Simulation summary

| Crystal | Case | Functional | Remark | Result |
|---|---|---|---|---|
| bare W(110) | reaction Zr(NMe2)4 → C8H23N4Zr* + H* (by C-H scission; Zr(NMe2)4 = tetrakis(dimethylamido)zirconium) at a full inhibitor layer of butanethiol (bound by BuSH → C4H9S* + ½ H2; 6.1 per nm²), less one molecule per cell,, 1.48 nm² cell, gas at 10 Pa | transition-state theory on rev-vdW-DF2//r²SCAN+rVV10 | not checked against measurements; from a constrained structure, not a true saddle; the final products' energy is unknown; the reference layer relaxed to a lower form; with estimated vibrations | log10 of the net rate per site in s⁻¹, ignoring competing reactions (150 °C) -51.2; log10 of the net rate per site in s⁻¹, ignoring competing reactions (250 °C) -42.8; log10 of the net rate per site in s⁻¹, ignoring competing reactions (350 °C) -37.0 |
| clean Ru(0001) surface | reaction [C4H9S]* + Ru(acac)3 → acac* + [C4H9S]Ru(acac)2 (Ru(acac)3 = tris(acetylacetonato)ruthenium) at a full inhibitor layer of butanethiol (bound by BuSH → C4H9S* + ½ H2; 5.7 per nm²), less one molecule per cell,, surface cell area 1.57 nm², p = 10 Pa | transition-state theory on rev-vdW-DF2//r²SCAN+rVV10 | not checked against measurements; a structure isn't fully relaxed; a surface atom is drawn up, over an unknown barrier; from a constrained structure, not a true saddle; the final products' energy is unknown; with estimated vibrations | log10 of the net rate per site in s⁻¹, ignoring competing reactions (150 °C) -76.8; log10 of the net rate per site in s⁻¹, ignoring competing reactions (250 °C) -63.6; log10 of the net rate per site in s⁻¹, ignoring competing reactions (350 °C) -54.5 |
| amorphous HfO2 with 6.7 OH per nm² | reaction O-H* + LaCp3 → O-La(C5H5)2* + CpH (LaCp3 = tris(cyclopentadienyl)lanthanum), 1.19 nm² cell, gas at 10 Pa | transition-state theory on optB88-vdW//r²SCAN+rVV10 | r2SCAN+rVV10 missed its lab check on sticking probabilities; one patch of a glass that a learned potential made | Arrhenius activation energy of the reaction from the adsorbed state (250 °C) 0.24 eV; log10 of the rate constant of the reaction from the adsorbed state in s⁻¹ (250 °C) 10.3; log10 of the reverse rate constant in s⁻¹ (250 °C) 6.2; log10 of the reaction probability per collision (250 °C) 0.0 |
| bare TiN(100) | MoO2Cl2 adsorbed on a full inhibitor layer of isopropanol (bound by iPrOH → C3H7O* + ½ H2; 5.0 per nm²), 1.78 nm² cell | transition-state theory on rev-vdW-DF2//r²SCAN+rVV10 | not checked against measurements; its electronic state is in doubt; the adsorbed precursor is ionized, so this holds only at about one per cell; with estimated vibrations | Arrhenius activation energy of molecular desorption (400 °C) 0.64 eV; log10 of the rate constant of molecular desorption in s⁻¹ (250 °C) 10.2; log10 of the rate constant of molecular desorption in s⁻¹ (400 °C) 11.7; log10 of the rate constant of molecular desorption in s⁻¹ (550 °C) 12.5 |
| amorphous SiO2 with 4.1×10¹⁴ OH/cm² | (1-ethyl-1,4-cyclohexadiene)(ethylbenzene)ruthenium adsorbed on a full inhibitor layer of trimethoxy(propyl)silane (bound by Si(nPr)(OMe)3 + H* → SiC5H13O2* + CH4O; 2.8 per nm²), surface cell area 1.45 nm² | transition-state theory on r²SCAN+rVV10 | not checked against measurements; one patch of a glass that a learned potential made; the slab has a lower form; with estimated vibrations | log10 of the rate constant of molecular desorption in s⁻¹ (150 °C) 11.9 |
| bare Cu(111) | reaction [C6H6N]* + Si(NCO)4 → NCO* + [C6H6N]Si(NCO)3 at a full inhibitor layer of aniline (bound by aniline → C6H6N* + ½ H2; 5.4 per nm²), less one molecule per cell,, 1.48 nm² cell, gas at 10 Pa | transition-state theory on optB88-vdW//r²SCAN+rVV10 | not checked against measurements; a higher saddle may lie on the way; a lower path may exist; an inhibitor lifts off the surface, over an unknown barrier; an unconfirmed saddle; its electronic state is in doubt; the true top may be higher; with estimated vibrations | log10 of the net rate per site in s⁻¹, ignoring competing reactions (150 °C) -8.4; log10 of the net rate per site in s⁻¹, ignoring competing reactions (250 °C) -7.2; log10 of the net rate per site in s⁻¹, ignoring competing reactions (350 °C) -6.3 |